Calculated properties

With DFT-r2SCAN, we obtain for MoAl [No. 12] a mean distance from the Al site to its 14 nearest neighbours of 2.887 Å.